{"compound": "rhombohedral SrNiCu2", "space_group": "R3m, rhombohedral", "method": "vdW-DF-cx", "N(E) within ~0.4 eV of EF [states/eV per atom]": 0.535}
{"compound": "monoclinic GaBiSe", "space_group": "C2/m, monoclinic", "method": "r2SCAN+D3(BJ)", "atomic volume [A^3/atom]": 28.7}
{"compound": "A15 triniobium aluminide", "method": "PBEsol+SOC", "calculated electronic band gap [eV]": 0.00, "measured": "band gap 0 eV (a metal, no gap)"}
{"compound": "orthorhombic Ti2Pb", "space_group": "Cmcm, orthorhombic", "method": "HSE06", "calculated electronic band gap [eV]": 0.00}
{"compound": "orthorhombic Ru4SiGe", "space_group": "Pmc2_1, orthorhombic", "system": "1 + 1 superlattice", "method": "MACE-MPA-0 (machine-learned potential)", "Debye temperature from elastic constants [K]": 435.1}
{"compound": "hexagonal MnIr3", "space_group": "P6_3/mmc, hexagonal", "method": "PBEsol+DMFT", "remark": "not the ground state", "long-time d-shell moment in the paramagnet (maximum over sites) [μ_B]": 1.751, "largest instantaneous d-shell moment m_inst [μ_B]": 2.674, "mass enhancement m*/m": 2.231}
{"compound": "trigonal Cr3Fe3N2", "space_group": "P321, trigonal", "system": "1 + 1 superlattice", "method": "MACE-MPA-0 (machine-learned potential)", "modulus of rigidity (Hill average) [GPa]": 106.4, "Young's modulus E in the Hill approximation [GPa]": 272.4, "maximum phonon frequency at Γ (simulation cell) [cm^-1]": 531.2, "Poisson's ratio (Voigt–Reuss–Hill average)": 0.281, "longitudinal sound velocity vl (polycrystalline) [km/s]": 6.774, "transverse wave speed cT in a polycrystalline solid [km/s]": 3.742}
{"compound": "K2Ga2O2TeS", "space_group": "Pmm2", "system": "2 + 2 superlattice", "method": "PBEsol", "remark": "doubtful: the k-mesh, or the interpolation on it, may be too coarse", "N(E) within ~0.4 eV of EF [states/eV per atom]": 0.172}
{"compound": "chalcopyrite magnesium silicon arsenide", "method": "r2SCAN", "hole eff. mass (directional harmonic avg.) [m₀]": 0.265}
{"compound": "orthorhombic Ca2CdZnSe4", "space_group": "Pmm2, orthorhombic", "method": "SOGGA", "atomic volume [A^3/atom]": 29.3}
{"compound": "tetragonal MnCo3Al2Ga2", "space_group": "P4mm, tetragonal", "system": "2 + 2 superlattice", "method": "BEEF-vdW", "atomic volume [A^3/atom]": 12.2}
{"compound": "monoclinic Ti2W2Co2CuAg", "space_group": "Pm, monoclinic", "system": "2 + 2 superlattice", "method": "r2SCAN", "N(E) within ~0.4 eV of EF [states/eV per atom]": 0.740}